Crystal  Symmetry  Method  Result
Cs3La3PuTe8  No. 166  r2SCAN+rVV10  electrons per atom (filled shells, Pu 5f) 5.1; band centre from the valence band top (filled shells, Pu 5f) -1.23 eV; electrons per atom (filled shells, Te 5s) 1.7; band centre from the valence band top (filled shells, Te 5s) -9.71 eV; electrons per atom (filled shells, Te 5p) 4.7; band centre from the valence band top (filled shells, Te 5p) -1.19 eV
Mg2NiCu4Zn  No. 123  r²SCAN  electrons per atom (filled shells, Ni 3d) 9.1; band centre from the Fermi level (filled shells, Ni 3d) -1.36 eV; electrons per atom (filled shells, Cu 3d) 9.8; band centre from the Fermi level (filled shells, Cu 3d) -3.20 eV; electrons per atom (filled shells, Zn 3d) 10; band centre from the Fermi level (filled shells, Zn 3d) -7.73 eV
Cu2O  No. 74  r²SCAN  electrons per atom (filled shells, Cu 3d) 9.6; band centre from the Fermi level (filled shells, Cu 3d) -2.07 eV; electrons per atom (filled shells, O 2p) 5.2; band centre from the Fermi level (filled shells, O 2p) -5.61 eV
Ta7Fe6  No. 166  r²SCAN  electrons per atom (filled shells, Ta 5d) 4.1; band centre from the Fermi level (filled shells, Ta 5d) -2.27 eV; electrons per atom (filled shells, Fe 3d) 6.7; band centre from the Fermi level (filled shells, Fe 3d) -2.56 eV